Simulation summary

rev-vdW-DF2//r²SCAN+rVV10 run on fluorine-passivated α-Al2O3(0001) with 15.3 fluorine atoms per nm², reaction Al* + 3 F* + 2 H2(g) → Al vacancy + AlH2F(g) + 2 HF(g) at a top Al atom (originally bonded to 3 O and 3 F), 1.37 nm² surface cell (remark: r2SCAN+rVV10 missed its lab check on which materials etch) finished: overall reaction energy per atom removed = 7.29 eV
rev-vdW-DF2//r²SCAN+rVV10 run on fluorinated wurtzite ZnO(10-10), with 11.9 F per nm², reaction Zn* + 2 F* + Hacac(g) → Zn vacancy + ZnF(acac)(g) + HF(g) at a top Zn atom (originally bonded to 4 F and 1 O), 1.34 nm² cell (remark: r2SCAN+rVV10 missed its lab check on which materials etch; the surface is metastable, as it has a lower form) finished: overall reaction energy per atom removed = 1.83 eV
r²SCAN+rVV10 run on InF3(01-12), reaction In* + 3 F* + Si(CH3)3(OCH3)(g) → In vacancy + InF2(OCH3)(g) + SiF(CH3)3(g) at a top In atom (originally bonded to 6 F), 1.17 nm² cell (remark: this method missed its lab check on which materials etch) finished: overall reaction energy per atom removed = 4.82 eV
rev-vdW-DF2//r²SCAN+rVV10 run on HfF4(100), reaction Hf* + 4 F* + 4 Hhfac(g) → Hf vacancy + Hf(hfac)4(g) + 4 HF(g) at a top Hf atom (originally bonded to 6 F), 1.52 nm² cell (remark: r2SCAN+rVV10 missed its lab check on which materials etch) finished: overall reaction energy per atom removed = 2.39 eV